At the HSE06+D3(BJ) level, V_O near the interface of amorphous HfO<sub>2</sub> deposited on monolayer WSe<sub>2</sub> (4.6 Å into the amorphous HfO2 from interface 1, at a site bonded to 4 Hf) (remark: one site in one model; one charge is only metastable; a lower structure may be missing; this method missed its lab check; includes rebonding) shows a vertical level above valence band of monolayer WSe2 (charge +1 to +2) of 0.25 eV, a relaxation energy after the vertical transition (charge +1 to +2) of 1.66 eV and a mass-weighted displacement ΔQ between the charge states (+2/+1) of 15.6 amu^½ Å.